Calculated properties

amorphous SiO2 with 4.1 OH per nm², reaction [C6H4N3]* + Ru(tmm)(CO)3 → [C6H4N3]Ru(tmm)(CO)2* + CO (Ru(tmm)(CO)3 = tricarbonyl(trimethylenemethane)ruthenium) at a full inhibitor layer of benzotriazole (bound by benzotriazole + OH* → C6H4N3* + H2O; 2.1 per nm²), less one molecule per cell,, 1.45 nm² cell, gas at 10 Pa
functional: transition-state theory on rev-vdW-DF2//r2SCAN+rVV10
remark: not checked against measurements; a lower path may exist; an unconfirmed saddle; one patch of a glass that a learned potential made; the reference layer relaxed to a lower form; the slab has a lower form; with estimated vibrations
log10 of the surface reaction rate constant relative to the adsorbed state, k in s⁻¹, T = 250 °C: -7.3

a-Ta<sub>2</sub>O<sub>5</sub> (4.7 OH/nm²), reaction C3H9Si* + H2O → C3H10OSi + H* at a full inhibitor layer of (dimethylamino)trimethylsilane (bound by SiMe3(NMe2) + H* → SiC3H9* + C2H7N; 3.9 per nm²), surface cell area 1.27 nm², p = 10 Pa
functional: transition-state theory on ωB97M-V//r2SCAN+rVV10
remark: r2SCAN+rVV10 missed its lab check on layers' densities and losses; a higher saddle may lie on the way; one patch of a glass that a learned potential made; the slab has a lower form; with estimated vibrations
log10 of the surface reaction rate constant relative to the adsorbed state, k in s⁻¹, T = 250 °C: -4.0

amorphous Al2O3 with 7.2 OH per nm², reaction AcOH → OAc* + H* (by O-H scission; AcOH = acetic acid), 1.11 nm² cell, gas at 10 Pa
functional: transition-state theory on HSE06-D3(BJ)//r2SCAN+rVV10
remark: r2SCAN+rVV10 missed its lab check on sticking probabilities; includes a surface proton's move; one patch of a glass that a learned potential made; the slab has a lower form
log10 of the surface reaction rate constant relative to the adsorbed state, k in s⁻¹, T = 250 °C: 10.4

pristine W(110), reaction OctSH → C8H17S* + H* (OctSH = 1-octanethiol), surface cell area 1.48 nm², p = 10 Pa
functional: transition-state theory on rev-vdW-DF2//r2SCAN+rVV10
remark: this method missed its lab check on sticking probabilities; crowded by its periodic images; with estimated vibrations
log10 of the surface reaction rate constant relative to the adsorbed state, k in s⁻¹, T = 250 °C: 9.6

a-HfO<sub>2</sub> (6.7 OH/nm²), reaction O-H* + HfCp(NMe2)3 → O-Hf(C5H5)(NMe2)2* + HNMe2 (HfCp(NMe2)3 = (cyclopentadienyl)tris(dimethylamido)hafnium) at a full inhibitor layer of methanethiol (bound by MeSH + OH* → CH3S* + H2O; 3.3 per nm²), surface cell area 1.19 nm², p = 10 Pa
functional: transition-state theory on rev-vdW-DF2//r2SCAN+rVV10
remark: not checked against measurements; a spectator ligand has slipped on or left its metal; one patch of a glass that a learned potential made; the top may be a constrained point on the way into the layer; with estimated vibrations
log10 of the surface reaction rate constant relative to the adsorbed state, k in s⁻¹, T = 250 °C: -8.7

pristine Ru(0001), reaction Hf(OtBu)4 → Hf(OtBu)3* + OtBu* (Hf(OtBu)4 = tetrakis(tert-butoxo)hafnium) at a full inhibitor layer of bis(dimethylamino)dimethylsilane (bound by SiMe2(NMe2)2 → SiC6H17N2* + ½ H2; 1.9 per nm²), less one molecule per cell,, surface cell area 1.57 nm², p = 10 Pa
functional: transition-state theory on optB88-vdW//r2SCAN+rVV10
remark: not checked against measurements; with estimated vibrations
log10 of the surface reaction rate constant relative to the adsorbed state, k in s⁻¹, T = 250 °C: -16.6

β-Si3N4(0001) with 6.0 OH and 6.0 NH per nm², reaction O-H* + HfCp2Cl2 → O-Hf(C5H5)Cl2* + CpH (HfCp2Cl2 = dichlorobis(cyclopentadienyl)hafnium), 1.50 nm² cell, gas at 10 Pa
functional: transition-state theory on rev-vdW-DF2//r2SCAN+rVV10
remark: this method missed its lab check on sticking probabilities; the slab has a lower form; with estimated vibrations
log10 of the surface reaction rate constant relative to the adsorbed state, k in s⁻¹, T = 250 °C: -1.8

native oxide of Co metal (wurtzite CoO(0001) model, 5.7 bridging OH groups per nm²), reaction Ru(tmm)(CO)3 → C7H5O3Ru* + H* (by C-H scission, and then H2O leaves to the gas; Ru(tmm)(CO)3 = tricarbonyl(trimethylenemethane)ruthenium) at a full inhibitor layer of acetylacetone (enol) (bound by Hacac + OH* → C5H7O2* + H2O; 2.8 per nm²), surface cell area 1.40 nm², p = 10 Pa
functional: transition-state theory on rev-vdW-DF2//r2SCAN+rVV10
remark: not checked against measurements; this method nearly closes the oxide's gap; with estimated vibrations
log10 of the surface reaction rate constant relative to the adsorbed state, k in s⁻¹, T = 250 °C: -6.7

Cu<sub>2</sub>O(100) with 5.6 bridging OH/nm² (model of native copper oxide), reaction HfCl4 → HfCl3* + Cl* at a full inhibitor layer of butanethiol (bound by BuSH + OH* → C4H9S* + H2O; 5.6 per nm²), surface cell area 1.43 nm², p = 10 Pa
functional: transition-state theory on optB88-vdW//r2SCAN+rVV10
remark: not checked against measurements; from a constrained structure, not a true saddle; with estimated vibrations
log10 of the surface reaction rate constant relative to the adsorbed state, k in s⁻¹, T = 250 °C: -28.3

bare Cu(111), reaction [C4H9S]* + Hf(MeCp)2Me(OMe) → Me* + [C4H9S]Hf(MeCp)2(OMe) (Hf(MeCp)2Me(OMe) = methoxo(methyl)bis(methylcyclopentadienyl)hafnium) at a full inhibitor layer of butanethiol (bound by BuSH → C4H9S* + ½ H2; 6.1 per nm²), less one molecule per cell,, 1.48 nm² cell, gas at 10 Pa
functional: transition-state theory on rev-vdW-DF2//r2SCAN+rVV10
remark: not checked against measurements; from a constrained structure, not a true saddle; with estimated vibrations
log10 of the surface reaction rate constant relative to the adsorbed state, k in s⁻¹, T = 250 °C: -30.3

bare C54-TiSi2(001), reaction [C6H6N]* + Ru(tmm)(CO)3 → [C6H6N]Ru(tmm)(CO)2* + CO (Ru(tmm)(CO)3 = tricarbonyl(trimethylenemethane)ruthenium) at a full inhibitor layer of aniline (bound by aniline → C6H6N* + H*; 4.5 per nm²), less one molecule per cell,, 1.57 nm² cell, gas at 10 Pa
functional: transition-state theory on rev-vdW-DF2//r2SCAN+rVV10
remark: not checked against measurements; from a constrained structure, not a true saddle; the slab has a lower form; with estimated vibrations
log10 of the surface reaction rate constant relative to the adsorbed state, k in s⁻¹, T = 250 °C: -21.0

clean TiN(100), reaction [C6H5N]H* + MoF6 → [C6H5N]MoF5* + HF at a full inhibitor layer of aniline (bound by aniline → C6H6N* + ½ H2; 4.5 per nm²), less one molecule per cell,, surface cell area 1.78 nm², p = 10 Pa
functional: transition-state theory on optB88-vdW//r2SCAN+rVV10
remark: not checked against measurements; from a constrained structure, not a true saddle; the adsorbed precursor is ionized, so this holds only at about one per cell; the top may be a constrained point on the way into the layer; with estimated vibrations
log10 of the surface reaction rate constant relative to the adsorbed state, k in s⁻¹, T = 400 °C: 9.9